DFT results

[r2SCAN meta-GGA] rhombohedral CdS4Zn3 (R3m), at 6 GPa: lattice parameter a = 3.780 angstrom, unit cell dimension c = 37.81 angstrom, density = 4.650 g cm⁻³, average nearest-neighbor distance = 2.302 angstrom, smallest first-neighbour distance of sulfur = 2.268 angstrom, distance from S to its farthest first-shell neighbor = 2.461 angstrom
[HSE06 hybrid DFT] Nb2Hf2GeSi (P4mm): calculated E_gap = 0.00 eV
[r²SCAN+SOC] Cs3AuC4N4 (R3c): average electron effective mass = 2.04 mₑ
[PET-OMAD-S (machine-learned potential)] cubic Al3BN4 (P-43m), at 1.5 GPa: cell volume per atom = 9.2 Å³/atom
[DFT-LDA] La2Ag3Cu (Cm) (remark: doubtful: it includes the strain energy of another functional's geometry): formation energy = -0.24 eV/atom
[BEEF-vdW] tetragonal S4Sc3 (I4/mmm): cell volume per atom = 19.9 Å³/atom
[MACE-MPA-0 (machine-learned potential)] tetragonal GeInNaO4 (I-4): formation energy = -1.82 eV/atom
[r2SCAN meta-GGA] trigonal PtS3Se5Zr3 (P3m1): hole eff. mass (directional harmonic avg.) = 0.294 mₑ
[OFR2] cubic SbSc3 (Pm-3n): cell volume per atom = 22.4 Å³/atom
[DFT (PBEsol)] triclinic Lu2Nb2O5S3 (P1): transverse acoustic velocity v_T in polycrystalline form = 2.600 km/s, θ_D from the mean sound velocity = 349.0 K
[HSE06 hybrid DFT] triclinic CdP3SbSi2Zn (P1), at 2 GPa: calculated minimum direct band gap = 1.571 eV
[DFT (PBEsol)] YBaCuFeO5 (P4mm), +2% uniaxial strain along [001], other dimensions held (remark: not the ground state): density of states within about 0.2 eV of the Fermi energy = 0.214 states/eV per atom, near-E_F spin polarization = -14.89 %, highest spin moment of any atom = 3.282 Bohr magnetons, elastic strain energy = 1.673 meV/atom, tension-positive uniaxial stress = 2.018 GPa
[r²SCAN+rVV10] tetragonal AsInO4 (I41/a): formation energy = -1.68 eV/atom [experiment: AsInO4 (phase not stated): formation enthalpy -233.8 kcal/mol, or -1.69 eV/atom (298 K)]
[HSE06 hybrid DFT] rhombohedral InN2Sc (R-3m), at 5 GPa: calculated minimum direct band gap = 3.870 eV
[HSE06 hybrid DFT] tetragonal Ru3Zr5 (P4/mmm): density of states within about 0.2 eV of the Fermi energy = 0.512 states/eV per atom
[DFT (PBEsol)] Na2Be2SbAs (P-6m2), 1 + 1 superlattice: formation energy = -0.24 eV/atom